1. Bi₂PbSrLi₂ (P-3m1): B1WC strong-absorption onset (α = 10 μm⁻¹) 1.126 eV, reflectivity at 589 nm 59.71 %, refractive index at 589 nm 4.899, Im(ñ) at 589 nm 3.720, refractive index at 193 nm 1.062, Im(ñ) at 193 nm 1.918